First-principles data

Task: estimate the r2SCAN result for ScPtAg₂ [#123].
Answer: C13 99.50 GPa, C33 138.1 GPa, C44 24.74 GPa, Poisson's ratio (Hill) 0.401, polycrystalline longitudinal sound velocity 3.820 km s⁻¹ and vt (polycrystal) 1.551 km s⁻¹